Computed values

* the reaction Ru(acac)3* → Ru(acac)2* + acac* on Ru(0001) precovered with 7.5 H per nm², 1.59 nm² cell, acac: acetylacetonate: harmonic transition-state theory on optB88-vdW//rev-vdW-DF2 (remark: the same calculation in rev-vdW-DF2 missed its lab check on clean surfaces' barriers; any barrier to entering the layer is left out; DFT didn't follow the whole path; may be too fast, as any rise to the separated fragments isn't counted) decadic logarithm of the reactive sticking coefficient at 300 °C in the absence of blocking by the layer 0.0
* TiN [Fm-3m], free-standing 0.61 nm thick (111) film, 5 atomic layers, both faces Ti-terminated: RPBE on rescaled r2SCAN geometries largest atomic moment, m_max 0.75 Bohr magnetons, algebraically smallest magnetic moment on any atom (largest moment defined as positive) -0.08 Bohr magnetons, net magnetic moment per 5-atom cell (sum of atomic moments) 1.40 Bohr magnetons
* electron ionization of gaseous Zn(SH)2 with neutral loss of Zn(SH) to leave SH⁺ and 2 free electrons: CCSD(T)//ωB97X-D3(BJ) (remark: not checked against measurements) minimum energy thermochemically required for the reaction at 0 K 14.00 eV
* aqueous cleavage of the Si-N bond of Si(OPO(OH)2)(OH)2-NHSiH3 (a cluster model of nitride in phosphoric acid) by HF2⁻, 3 further explicit waters, etchant at 1 mol/L, an alternative to the lowest path found, associative path: ωB97M-V/C-PCM//B3LYP-D4 (remark: this method missed its lab check; ωB97M-V's Si-N barriers are far below those from measured etch rates) ΔG‡(25 °C, largest rise from reactants or any earlier minimum) 34.5 kJ mol⁻¹
* dried amorphous SiO2, with strained, exposed Si and 1.4 free OH per nm², surface Si atom (bonded to 3 O, and to 2 O of the adsorbate; 1.4 Å below the adsorbate-free surface's top heavy atom) beside reacted acetylacetone (enol) (split into C5H7O2 (on Si) and H (on O)), coverage 0.69 per nm²: PBEsol ΔSCF on r2SCAN+rVV10 geometries (remark: its lab check passed, but had no case like this; one small patch, and a learned potential made the glass; the surface is metastable, as it has a lower form; other products may be lower) Si 2p3/2 binding energy (referenced to the vacuum level of the adsorbate-free surface, calibrated to one measured line) 109.08 eV, ΔEB(Si 2p3/2) relative to the substrate line 0.50 eV
* amorphous InGaZnO4 (cooled at 270 K/ps), Zn atom (bonded to 4 O at 1.92 to 2.03 Å), defect-free, quenched sample 7: r2SCAN meta-GGA (remark: such values missed their lab check; a learned potential made the glass) electric quadrupole interaction constant C_Q(⁶⁷Zn) -24.0 MHz, electric-field-gradient (EFG) asymmetry η 0.64
* amorphous HfO2 surface with an OH density of 6.7 nm⁻², reaction O-H* + Hf(OtBu)4 → O-Hf(OtBu)3* + tBuOH (Hf(OtBu)4 = tetrakis(tert-butoxo)hafnium) at a full inhibitor layer of butanethiol (bound by BuSH + OH* → C4H9S* + H2O; 3.3 per nm²), less one molecule per cell,, 1.19 nm² cell, gas at 10 Pa: transition-state theory on ωB97M-V//r2SCAN+rVV10 (remark: not checked against measurements; an unconfirmed saddle; crowded by its periodic images; one patch of a glass that a learned potential made; the separated products may be too high; with estimated vibrations) log₁₀ of the net reaction rate per surface site (s⁻¹) at 150 °C, side reactions ignored 4.1, log₁₀ of the net reaction rate per surface site (s⁻¹) at 250 °C, side reactions ignored 3.0, log₁₀ of the net reaction rate per surface site (s⁻¹) at 350 °C, side reactions ignored 1.5
* gas-phase ion-pair formation e⁻ + HNEtMe → CH3NHCHCH3⁺ + H⁻ + e⁻, parent molecule: ethylmethylamine: r2SCAN-D4//ωB97X-D3(BJ) (remark: not checked against measurements) minimum energy thermochemically required for the reaction at 0 K 8.38 eV
* reaction Al(GeH3)Cl2(g) + e⁻ → Al(GeH3)Cl⁺(g) + Cl(g) + 2e⁻: CCSD(T)//ωB97X-D3(BJ) (remark: not checked against measurements) minimum energy thermochemically required for the reaction at 0 K 11.80 eV
* theta-alumina, v_Al defect, charge 0, spin 3/2, on the Al site with 4 O at a mean 1.77 Å, about C2 symmetry, nucleus: O with 2 Al at 1.90 Å, with the most spin, mean of 2 alike: HSE06 hybrid DFT (remark: the ground state is unsure) ¹⁷O Fermi contact term -15.6 MHz, uniaxial hyperfine constant b of the oxygen-17 nucleus (A∥ = a + 2b) -44.5 MHz, ¹⁷O quadrupolar coupling constant CQ -15.6 MHz, EFG asymmetry (Vxx − Vyy)/Vzz 0.23, net unpaired spin inside the atomic Voronoi polyhedron 0.907 electrons, PAW-sphere s spin population of the atom 0.013 electrons
* reaction Ti(N(CH3)2)2Cl2* → Ti(N(CH3)2)2Cl* + Cl* on Al-terminated γ-TiAl(110): RPBE//rev-vdW-DF2 activation energy (Ea) relative to the adsorbed reactant state 0.47 eV, ETS relative to the gas-phase reactant 0.04 eV
* non-crystalline In-Ga oxide of metal composition In:Ga = 1:1, Ga atom (bonded to 5 O at 1.82 to 2.15 Å), defect-free, quenched sample 1: HSE06 on r2SCAN geometries (remark: such values missed their lab check; a learned potential made the glass) ⁷¹Ga C_Q -20.3 MHz
* the reaction MoO(acac)* → MoO* + acac* on Mo(321), acac: acetylacetonate: harmonic transition-state theory on optB88-vdW//rev-vdW-DF2 (remark: the same calculation in rev-vdW-DF2 missed its lab check on barriers; the barrier may be far too high, as the path may not begin at the reactant's lowest pose; no saddle, as the path falls straight to the products) log10 of the forward rate coefficient in s⁻¹ at 200 °C -0.9, log10 of the forward rate coefficient in s⁻¹ at 300 °C 1.5, log10 of the forward rate coefficient in s⁻¹ at 400 °C 3.1, log10 of the backward rate constant in site⁻¹ s⁻¹ at 300 °C and unit coverages 3.2
* the gas-phase reaction AuCl(PMe3) → AuCl + PMe3: r2SCAN-D4//PBE0-D3(BJ) (remark: this method missed its lab check) reaction enthalpy for bond cleavage at 298 K 315.7 kJ mol⁻¹
* silver (Ag) [Fm-3m], free-standing 3.08 nm thick (100) film, 15 atomic layers, 300 K, current along [011]: r2SCAN meta-GGA (remark: not checked against measurements) width-normalized ballistic conductance 35.2 G₀/nm, Sharvin conductance per unit cross section GSh/A 0.887 ×10¹⁵ S/m², (G_bal/A)/(G_bal/A)_bulk 0.978, conductivity ratio σ/σ_bulk assuming equal, constant relaxation times 0.917
* Li adatom defect in free-standing monolayer InSe: HSE06 hybrid DFT (remark: depends on the cell's size; such values missed their lab check) (0/-1) acceptor level above the valence band 2.54 eV, (0/-1) acceptor level below the conduction band -0.27 eV, defect level ε(0/-1) with respect to the vacuum level -3.90 eV
* hexafluoroacetylacetone (enol) adsorbed on Si(100)-(2×1), with one OH and one H on each dimer, and every OH on the same side of the row, coverage 0.85 per nm², intact: r2SCAN+rVV10 (remark: at best metastable, as a reacted form is lower in r2SCAN+rVV10) distortion energy of the surface on adsorption 0.05 eV, adsorbate distortion energy 0.03 eV, interaction energy of adsorbate and substrate frozen in their adsorbed geometries -0.74 eV, nonlocal dispersion contribution to the adsorption energy -0.32 eV
* non-crystalline Ga-Zn oxide of metal composition Ga:Zn = 1:1, O atom (neighbours Ga at 1.83 Å (which has 4 O), Zn at 1.94 Å (4 O), Zn at 2.02 Å (4 O); 3.4 Å from the defect) at an O vacancy (charge 0; the missing O was bonded to 1 Ga and 3 Zn; nearest metals Ga at 1.6 Å, Zn at 1.8 Å, Zn at 2.5 Å, Zn at 2.7 Å and Ga at 3.6 Å): r2SCAN meta-GGA (remark: such values missed their lab check; a learned potential made the glass) ¹⁷O quadrupole coupling C_Q (eQV_zz/h) 3.74 MHz, electric-field-gradient (EFG) asymmetry η 0.57
* aqueous [Al(OH)(H2O)5]²⁺ ion, octahedral, singlet: B3LYP-D4/C-PCM with no outer waters oxygen–hydrogen bond length for the most positive hydrogen 0.972 angstrom, ZPE 368.6 kJ mol⁻¹, co-ordination number of the aluminum centre 6
* reaction 5/2 [Al(CH3)2Cl]2(g) + 1/2 [RhCl3]2(g) + 3 H2(g) → RhAl(s) + 4 Al(CH3)Cl2(g) + 6 CH4(g): r2SCAN+rVV10//rev-vdW-DF2 (remark: this method missed its lab check, putting depositions too far uphill) electronic reaction energy ΔEr -7.66 eV, reaction Gibbs energy at 200 °C with all gaseous species at partial pressures of 1 bar -9.87 eV, reaction Gibbs energy at 300 °C with all gaseous species at partial pressures of 1 bar -10.38 eV, reaction Gibbs energy at 400 °C with all gaseous species at partial pressures of 1 bar -10.87 eV
* polar orthorhombic zirconia, Pt_Zr defect: HSE06 hybrid DFT nearest-neighbour distance dNN of Pt (neighbour: O), charge -2 1.97 angstrom, displacement of Pt from the lattice site in charge state -2 0.91 angstrom, nearest-neighbour distance dNN of Pt (neighbour: O), charge -4 2.01 angstrom, displacement of Pt from the lattice site in charge state -4 1.28 angstrom
* the reaction Mo(NH)Cl4* + H* → Mo(NH)Cl3* + HCl* on Mo/N-terminated β-Mo2N(001): harmonic transition-state theory on optB88-vdW//rev-vdW-DF2 (remark: the same calculation in rev-vdW-DF2 missed its lab check on barriers; close to its periodic image, so may depend on the cell's size; only an estimate, as no saddle converged) log₁₀(k1/s⁻¹), forward step, per site with θ = 1 for each adsorbed reactant, T = 200 °C -17.9, log₁₀(k1/s⁻¹), forward step, per site with θ = 1 for each adsorbed reactant, T = 300 °C -12.1, log₁₀(k1/s⁻¹), forward step, per site with θ = 1 for each adsorbed reactant, T = 400 °C -8.0
* gaseous ClO3F, name: fluorotrioxochlorine: CCSD(T)//ωB97X-D3(BJ) (remark: not checked against measurements) VIE 13.14 eV, ionization energy (adiabatic) 12.95 eV, adiabatic electron affinity (EA_a) 2.51 eV, anion VDE 4.63 eV
* Si3N4 (amorphous), reaction Si-N + HCl → Si-Cl + H-N of one molecule with one Si-N bond, at one 1.65 Å bond picked for a low transition state, with the attacked Si bonded to 4 N, and the leaving N to 3 Si at angles of 118° and 132° to the bond: r2SCAN+rVV10 (remark: a learned potential made the glass; the molecule falls apart with no barrier; the attacked bond doesn't fully break) ZPE correction to the reaction energy (from the gas-phase molecule and pristine glass) 0.20 eV